First-principles data

r2SCAN run on Ba2Fe2O5 in Pbam, No. 55 finished: net spin moment = 0.00 Bohr magnetons per atom
r2SCAN run on CaMnP2 in Amm2, No. 38 finished: average volume per atom = 19.4 A^3/atom
r2SCAN run on CsBa2F5 in Imm2, No. 44 finished: average volume per atom = 24.1 A^3/atom
PBE run on FeCoPt in Imm2, No. 44 finished: enthalpy of formation = -0.10 eV/atom
r2SCAN run on Bi2FeCrO6 in R3 finished: net spin moment = 0.20 Bohr magnetons per atom
r2SCAN+U run on La2MgNiO6 in R-3, No. 148 finished: calculated band gap E_g = 1.65 eV
r2SCAN run on EuPt2Sb2 in P4/nmm finished: enthalpy of formation = -0.86 eV/atom
r2SCAN+rVV10 run on NaCu3S2 in C2/m, No. 12 finished: average volume per atom = 15.9 A^3/atom